DFT results

[HSE06 hybrid DFT] manganese aluminum (MnAl) (#221), Rh on the Al site, on 1 of 16 sublattice sites: density of states within about 0.4 eV of the Fermi level = 0.299 states/eV per atom, spin polarisation near the Fermi level = -40.12 %, largest spin moment on one atom = 4.023 μB
[r2SCAN meta-GGA] zircon-type ZrSiO4, Ag on the Zr site, on 1 of 6 sublattice sites (remark: doubtful: the moment doesn't fit the electron count, so bands are partly filled on this k-mesh): net spin moment of the cell = 1.126 μB, largest spin moment on one atom = 0.140 μB
[vdW-DF2] YHBrI, neutral vacant Y site in a sheet, cell size N_atoms = 36 (remark: doubtful): ionization potential = 5.89 eV
[r2SCAN meta-GGA] Ni2Pd3Ru (#10): lattice constant a = 3.783 Å, lattice constant b = 3.731 Å, lattice constant c = 5.954 Å, density = 11.21 g/cm³, mean distance to the nearest neighbour = 2.622 Å, mean distance from Ru to its 12 nearest neighbours = 2.649 Å
[DFT (PBEsol)] Ni2HfCa (#123): density of states within about 0.4 eV of the Fermi level = 0.630 states/eV per atom, shear modulus (Hill average) = 41.22 GPa, Young's modulus (Hill average) = 106.7 GPa, elastic constant C11 = 152.5 GPa, elastic constant C12 = 67.26 GPa, elastic constant C13 = 47.36 GPa
[r2SCAN meta-GGA] CrAgTe2(10-10) slab (#166), 3.4 Å thick film: density of states within about 0.2 eV of the Fermi level = 0.542 states/eV per atom, spin polarisation near the Fermi level = 70.35 %, largest spin moment on one atom = 3.648 μB
[r2SCAN meta-GGA] Ag3NO3Se (#161), Ge on the N site, on 1 of 4 sublattice sites: lattice constant a = 8.532 Å, lattice constant c = 11.81 Å, mean distance from the doped site to its nearest neighbour = 2.446 Å, change in volume per atom = 3.921 %
[BEEF-vdW] AlCu2Ti (#225), Zn on the Al site, on 1 of 8 sublattice sites: substitution energy = 0.44 eV
[EV93] Pb2YSbO6 (#12), neutral Y-on-Sb antisite defect, cell size N_atoms = 40: net spin moment of the cell = 1.997 μB, largest spin moment on one atom = 0.260 μB
[PET-OMat-S (machine-learned potential)] Zr3PdNiCuAl3 (P-6), neutral Zr interstitial, 27-atom cell, from the pure elements: formation energy = 4.44 eV
[HSE06 hybrid DFT] RuPt4 (I4/m), neutral H interstitial, 30-atom cell, Pt-rich (remark: doubtful: it includes the strain energy of another functional's geometry): formation energy = 0.45 eV
[DFT-LDA] zinc-blende GaN (F-43m): theoretical band gap = 1.94 eV [experiment: band gap = 3.3 eV (cubic)]
[DFT-LDA] AlIn4As3Sb2(010) slab (#8), 4.4 Å thick film: electron affinity = 3.78 eV
[r2SCAN meta-GGA] In5P3Sb2 (#5): lattice constant a = 13.73 Å, lattice constant b = 6.163 Å, lattice constant c = 9.714 Å
[r2SCAN meta-GGA] Sc4PdAu2Ga (R-3m), In substituting for Ga, 1 in 4: substitution energy = 0.34 eV
[MACE-MPA-0 (machine-learned potential)] Al4CuAg2 (#44), neutral vacant Al site (next to 2 Ag and 10 Al), pure-element reservoirs, 35-atom supercell: formation energy = 0.31 eV